Simulation summary

Within r2SCAN with semicore states, an O atom (bonded to 3 Ga at 1.87 to 1.95 Å) in amorphous Ga2O3 (defect-free, quenched sample 5) (remark: such values missed their lab check; a learned potential made the glass) is found to have a ¹⁷O quadrupolar coupling constant C_Q of 5.58 MHz.
The band of the bend of OH bonded to two Hf (the 3rd highest in wavenumber of 4 such; one mode per cell) at the reacting site after the step O-H* + SiH3(NSi2H6) → O-SiH3* + disilazane on hydroxylated m-HfO2(-111) surface (OH coverage: 2.3 nm⁻² terminal, 2.3 nm⁻² bridging) (1.3 nm² cell) was studied in r2SCAN+rVV10 (remark: such values missed their lab check in r2SCAN+rVV10; the product may have lower forms), where its ω_harm equals 845 cm^-1 and its harmonic wavenumber after deuteration (H → D) equals 613 cm^-1.
Within DFT-LDA, a bilayer of MoSiGeN4 (N-Ge-N-Mo-N-Si-N from the bottom) on MoSiGeN4 (N-Si-N-Mo-N-Ge-N from the bottom) in AbBcBbA BcCaCcB stacking (sites lettered from the bottom, anions in capitals) (remark: not checked against measurements) is found to have an interlayer distance between facing atomic planes of 2.857 angstrom, an electrostatic potential offset between vacuum plateaus (top minus bottom) of 89.9 mV, a frequency of the shearing vibration between rigid layers of 16.5 cm^-1, a rigid-layer LBM frequency of 26.7 cm^-1 and an avg. ESP at upper-layer atoms minus avg. ESP at lower-layer atoms of 88.3 mV.
Within GGA-PBEsol, Zr_Pt at the 60° 1/2⟨110⟩ dislocation in cubic platinum [Fm-3m] (Burgers vector 1/2⟨110⟩, line along ⟨110⟩, glide plane (111), one defect per 8.3 Å of line) is found to have a Zr nearest-neighbour distance in bulk of 2.75 angstrom and a Löwdin atomic charge on Zr (bulk) of 0.10 e.
The reaction O-H* + SiH3(NiPr2) → O-SiH3* + HNiPr2 (first ligand exchange) on bixbyite Y2O3(111) with a bridging hydroxyl coverage of 3.1 OH/nm² (1.94 nm² cell) was studied in RPBE//r2SCAN+rVV10 (remark: r2SCAN+rVV10 missed its lab check on barriers; a higher saddle may lie on the way), where its activation energy from the adsorbed state equals 0.78 eV, its ΔE‡ measured from the infinitely separated reactants equals 1.10 eV and its barrier for the back reaction of the adsorbed products equals 0.60 eV.
Within GGA-PBEsol, Fe at an interstitial site (Fe_i) in alpha-aluminum oxide (charge +1, 3 unpaired electrons) (remark: sensitive to a small gap between the defect's levels) is found to have a minimum principal value of the onsite force-constant tensor Φ_ii of the iron atom of 12.8 eV/Å², an intermediate principal on-site spring constant k_mid of iron of 13.3 eV/Å² and an on-site force constant of Fe along the stiffest direction of 24.1 eV/Å².
Within LAK on r2SCAN geometries, the P-4m2 phase of InAlP2 in which beryllium substitutes for 12.5% of the aluminum atoms (1.4×10²¹ dopants per cm³) (ordered alloy, periodic array of neutral dopants, at the undoped r2SCAN lattice, no spin-orbit coupling) (remark: not checked against measurements) is found to have a ratio of doped to pristine band group velocity at the Fermi level, with supercell folding corrected for of 1.01, a spectral weight of the unfolded band at the Fermi surface of 93 %, a relative Be weight in the band's Fermi-surface states of 1.3 % and a pre-doping band weight on the replaced atom at E_F of 0.7 %.
Within rev-vdW-DF2, the band of the N-H stretch of hydrogen-bonded NH2 bonded to Hf and Si (one mode per cell) at the reacting site after the step N-H* + HfCl4 → N-HfCl3* + HCl on β-Si3N4(10-10) with 4.5 NH2/nm² and 4.5 NH/nm² (1.3 nm² cell) (remark: not checked against measurements; the product may have lower forms) is found to have an absolute IR intensity A per cell (E-field perpendicular to the surface) of 0.2 km/mol.
Within r²SCAN, vacancy-mediated migration of Li in hexagonal titanium aluminum nitride (Ti2AlN) [P6_3/mmc] (on Al's site, paired with a vacancy of Al) (remark: not checked against measurements; activation energies built on it missed their lab check) is found to have an in-plane migration barrier, (001) plane of 0.81 eV and an energy of the highest solute–vacancy exchange transition state above the lowest-energy solute–vacancy pair of 0.69 eV.
An O atom (bonded to 1 In, 1 Ga and 2 Zn; 3.90 Å from the defect) at interstitial H (charge -1; as a hydroxyl; nearest metals Ga at 2.6 Å, Ga at 2.6 Å, Ga at 2.8 Å, Ga at 3.4 Å and Zn at 3.4 Å) in amorphous multicomponent oxide with In, Ga and Zn cations in a mole ratio of 2:3:1 was studied in LAK on r2SCAN geometries (remark: such values missed their lab check; a learned potential made the glass; it may ionize in a larger cell; metals trap two of the electrons, and in HSE06 such forms are almost never as stable as charge +1), where its ¹⁷O quadrupolar coupling constant C_Q equals -0.94 MHz.
Zn impurity at the Σ5 (310)[001] symmetric tilt grain boundary in face-centered cubic Al (most stable site, one solute atom per 1.01 nm²) was studied in r²SCAN, where its solute-to-nearest-Al distance for the Zn solute equals 2.53 angstrom, its Bader charge of the Zn solute equals -0.94 e and its V_Vor(Zn solute) equals 16.5 Å³.
substitutional Cu on an Mo site at the coincidence interface between tetragonal MoSi2(110) and O-terminated α-quartz SiO2(0001) (one solute atom per 1.59 nm², matched at 9:7 surface cells, rotated by 19°, SiO2 strained by 4.4% and 4%) was studied in r²SCAN (remark: this method missed its lab check; an idealized interface, with no sites tried inside the SiO2; the partner has distorted; the conductor would break within itself first; the fracture surfaces are metastable; the bare oxygen-rich face may have a lower form), where its Rice-Wang ΔW_sep per solute, solute retained on the cleaved MoSi2 surface (< 0 embrittling) equals -0.87 eV and its ΔW_sep (solute on the MoSi2 fracture surface) equals -0.09 J m⁻².
Within r²SCAN, a B-on-Ga substitution complexed with a Cd-on-Ga substitution (B_Ga–Cd_Ga) in wurtzite gallium nitride (charge -1, C1 symmetry, local vibrational mode: the 3rd highest of 7) (remark: may lie within the host's longitudinal optical band) is found to have a mode kinetic energy fraction on N at 1.65 Å from the defect's B of 0.05 and a tilt of the defect B atom's oscillation direction away from the c-axis of 56 °.
Within r²SCAN, an O atom (of a hydroxyl; neighbours In at 2.09 Å (which has 6 O), In at 2.23 Å (5 O); H at 0.980 Å; 0.98 Å from the defect) at interstitial H (charge -1; as a hydroxyl; nearest metals Ga at 2.4 Å, In at 2.5 Å, In at 2.6 Å, Ga at 2.6 Å and Ga at 2.8 Å) in indium gallium oxide (amorphous, 1 In per 1 Ga) (remark: such values missed their lab check; a learned potential made the glass; it may ionize in a larger cell; metals trap two of the electrons, and in HSE06 such forms are almost never as stable as charge +1; includes a lasting rearrangement of the glass; the sign means little, as η is near 1) is found to have a ¹⁷O quadrupolar coupling constant C_Q of 4.63 MHz and a quadrupole asymmetry parameter η of 0.94.
A Zn atom (bonded to 4 O at 1.92 to 2.04 Å) (the 3rd highest in coupling of 3 such) in amorphous multicomponent oxide with In, Ga and Zn cations in a mole ratio of 5:1:3 (defect-free, quenched sample 5) was studied in LAK on r2SCAN geometries (remark: such values missed their lab check; a learned potential made the glass), where its zinc-67 quadrupolar coupling C_Q equals -21.1 MHz.
The band of the C-H stretch of CH3 bonded to N (the higher in wavenumber of 2 such; 2 modes per cell) at the reacting site before the step SiMe3* → SiMe2* + Me* (earlier: SiMe3(NMe2) dissociates at its bond to NMe2) on bare Ru(0001) (1.0 nm² cell) was studied in GGA-PBEsol, where its mean bond length ⟨r⟩ of the stretching bonds equals 1.110 angstrom.
a bilayer of GaSe-type GaInSe2 (Se-Ga-In-Se from the bottom) on SnSe2 sliding from AbC AbbA to AbC BccB stacking (sites lettered from the bottom, anions in capitals, strained to a common lattice) was studied in r2SCAN+rVV10 (remark: not checked against measurements), where its lattice constant a equals 3.844 angstrom, its biaxial strain Δa/a_0 of the SnSe2 sheet equals 0.74 %, its biaxial strain of the GaSe-type GaInSe2 (Se-Ga-In-Se from the bottom) layer equals -0.74 %, its magnitude of the electrostatic potential step across a lone GaSe-type GaInSe2 layer on this lattice equals 0.282 V, its change in the electrostatic potential offset (upper vacuum plateau minus lower) equals 16.0 mV and its switchable 2D polarisation (half the magnitude of the change in vertical dipole per unit area) equals 0.071 pC/m.
the reaction TiCpCl3* + SiI3* → TiCpCl2* + SiClI3* on Si/Ti-terminated Ti5Si3(0001) was studied in r2SCAN+rVV10//rev-vdW-DF2 (remark: the same calculation in rev-vdW-DF2 missed its lab check; run without spin, with rev-vdW-DF2's change with spin added; the program warned about an electronic state; the path may rise further; a much lower path may exist; only an estimate, as no saddle converged; further bonds break past the saddle), where its ΔE‡ from the separately adsorbed reactants equals 2.13 eV.
An O atom (bonded to 1 In and 3 Zn; 2.78 Å from the defect) at an O vacancy holding two H (charge 0; as two H on metals; the missing O was bonded to 2 In and 2 Zn; nearest metals Zn at 1.9 Å, In at 2.4 Å, Zn at 2.6 Å, In at 2.8 Å and Zn at 3.0 Å) in indium zinc oxide (amorphous, 1 In per 2 Zn) was studied in r²SCAN (remark: such values missed their lab check; a learned potential made the glass), where its ¹⁷O quadrupolar coupling constant C_Q equals 1.44 MHz and its quadrupole asymmetry parameter η equals 0.82.
Within GGA-PBEsol, the band of the Hf-O stretch of OH bonded to Hf (mixed with the bend of OH bonded to Hf; the 2nd highest in wavenumber of 3 such; one mode per cell) at the reacting site before the step Hf-O-H* + TiCl4 → Hf-O-TiCl3* + HCl (earlier: HfCl4 binds at O-H and loses Cl as HCl, then H2O replaces the grafted group's Cl with OH, releasing HCl (three times)) on OH-terminated α-cristobalite SiO2(101) with 4.9 single Si-OH groups per nm² (1.6 nm² cell) (remark: not checked against measurements; less sure, as it couples to atoms that were held) is found to have an absolute IR intensity A per cell (E-field perpendicular to the surface) of 1.0 km/mol.
BF* + H* → HF* + B* on Ir(100) was studied in harmonic transition-state theory on optB88-vdW//rev-vdW-DF2 (remark: the same calculation in rev-vdW-DF2 missed its lab check on barriers), where its log10 k_fwd (s⁻¹ per site, unit coverages) at 200 °C equals -8.3, its log10 k_fwd (s⁻¹ per site, unit coverages) at 300 °C equals -4.6, its log10 k_fwd (s⁻¹ per site, unit coverages) at 400 °C equals -1.9 and its log10 of the site-normalized backward rate constant in s⁻¹ at unit coverages, 300 °C equals 8.2.
An Al atom (bonded to 3 Cl, and to 2 N of the surface) of intact adsorbed AlCl3 on (10-10)-oriented AlN whose outermost Al atoms each carry one NH2 and whose outermost N atoms each carry one H (coverage 1.08 per nm²) was studied in r2SCAN+rVV10, where its shortest Al-Cl bond distance equals 2.13 angstrom, its maximum bond distance r_max(Al–Cl) equals 2.32 angstrom, its r(Al_ads–N_surf) equals 1.96 angstrom and its height along the surface normal, measured from the adsorbate-free slab's topmost heavy atom equals 1.2 angstrom.
the reaction NiCl2(g) + 3 SiH2I2(g) → NiSi(s) + 1/2 SiCl4(g) + 3/2 SiI4(g) + 3 H2(g) was studied in ωB97M-V with measured sublimation enthalpies and rev-vdW-DF2's formation energy of the solid (remark: this method missed its lab check), where its heat of reaction at 298 K (ΔH) equals -3.93 eV.
Within r2SCAN + one-dimensional multiphonon theory with HSE06 coupling, an Ag-on-Zn substitution complexed with a Zn vacancy (Ag_Zn–V_Zn) in wurtzite zinc oxide [P6_3mc] (net spin 1 μB at charge -2 and 0 μB at charge -3) (remark: the pair isn't bound at some charges; one charge would lose its carrier to a band; from an extrapolated curve; other routes probably dominate; depends on where the coupling is taken; such values missed their lab check badly, and real capture can be far faster) is found to have a hole trapping cross-section at room temperature, direct multiphonon mechanism, trap charge -3 before capture of 1.9e-17 cm².
A H-on-P substitution (H_P) in zincblende boron phosphide (charge -1, 1 unpaired electron, H relaxed off the site) was studied in r²SCAN, where its H–B distance (4th nearest B among the neighbors of H and of its original site) equals 2.57 angstrom, its radial force constant for the 4th shortest H–B contact (counting B atoms neighbouring H or its unrelaxed site) equals 0.4 eV/Å², its distance r(H–P) for the 2nd to 3rd nearest of the P atoms adjacent to H or to its site before relaxation equals 2.58 angstrom and its H–P bond-stretching force constant k (2nd–3rd closest P among the neighbours of H and of its original site) equals 1.2 eV/Å².
Within r²SCAN, a Mo-on-In substitution complexed with a Zn-on-In substitution (Mo_In–Zn_In) in bixbyite indium(III) oxide (in its lowest form at each charge) (remark: not checked against measurements) is found to have a relaxation volume for q = +2, E_F at the VBM of -4.3 Å³, a relaxation volume at charge +2, Fermi level at the bottom of the conduction band of 6.5 Å³, a (dE_f/dε_∥)_min over orientations, (001) biaxial strain, tension positive, q = +2, E_F = E_VBM of 16 meV/%, a maximum dE_f/dε over defect orientations for biaxial tensile strain in the (001) plane, q = +2, E_F at the VBM of 71 meV/%, a minimum ∂E_form/∂ε over orientations, uniaxial tension along [110] with lateral relaxation, charge state +2, Fermi level at E_v of -14 meV/% and a strain coefficient of the formation energy (tension positive) for uniaxial loading along [110] with free lateral relaxation, most positive over orientations, charge +2, Fermi level at E_V of 32 meV/%.
a shorted capacitor of wurtzite Al0.67Sc0.33N (0001) on Mo(110) and under Al(111) (8 cation planes thick, ordered alloy with zigzag chains of the rarer cation, bcc Mo and fcc Al strained to fit the film, abrupt single-domain model, polarized away from the top interface, at the interface that the polarization points toward) was studied in r2SCAN+rVV10 (remark: not checked against measurements; an electrode reconstructed), where its surface density of contacts between the film's N and the electrode's Mo equals 1.2 per nm², its minimum distance between N in the film and Mo in the electrode equals 2.67 angstrom, its ⟨d⟩ of N(film)–Mo(electrode) contacts equals 2.67 angstrom, its surface density of contacts between the film's Al and the electrode's Mo equals 19.3 per nm², its minimum distance between Al in the film and Mo in the electrode equals 2.75 angstrom and its ⟨d⟩ of Al(film)–Mo(electrode) contacts equals 3.00 angstrom.
Within r2SCAN+rVV10, a near-interface V_S–F defect in an a-HfO2/ML WS2 stack (1.5 Å into the monolayer WS2 from interface 1) (remark: one site in one model; the same calculation in HSE06 missed its lab check) is found to have a Fermi level at the +1/0 charge-state crossover, relative to the monolayer WS2 VBM of 1.06 eV.
interstitial H in the HfO2/Si(001) interface region (0.6 Å into the amorphous HfO2 from interface 2, the lower (001) face of Si against HfO2, bonded to 1 O at charge +1, bonded to 1 Si at charge -1) was studied in TASK (remark: one site in one model; one charge is only metastable; the same calculation in HSE06 missed its lab check), where its E(+1/0) − E_V, with E_V of Si equals 1.17 eV and its E(0/-1) − E_V, with E_V of Si equals -0.26 eV.
Within RPBE//r2SCAN+rVV10, the reaction NiCl2(py)2* + 2 H* (on O) → Ni vacancy holding 2 H + NiCl2(py)2(g) (py = pyridine) at a top Ni atom (originally bonded to 5 O) on bare NiO(100) surface (1.38 nm² cell) (remark: not checked against measurements; a structure isn't fully relaxed; another spin state is close in energy) is found to have a ΔE_des of the etch product of -0.06 eV.
the reaction CH3CH2OH* → CH3CH2O* + H* on Mo(110) precovered with 1.7 C6H6 per nm² (1.75 nm² cell) was studied in optB88-vdW//rev-vdW-DF2 (remark: the same calculation in rev-vdW-DF2 missed its lab check on clean surfaces' barriers), where its E_a from the adsorbed reactant equals 0.14 eV and its reverse barrier referenced to the products adsorbed separately equals 1.82 eV.
TS3 (Ga(OH)2(H2O)-PH2 + HF, Ga–P cleavage path, GaP cluster model, aq.) (no further explicit waters, etchant at 1 mol/L, a path on which the metal first binds the new group; at this point: Ga-P breaks) was studied in B3LYP-D4/C-PCM, where its length of the Ga–P bond to the leaving group equals 3.748 angstrom and its imaginary frequency magnitude equals 41 cm^-1.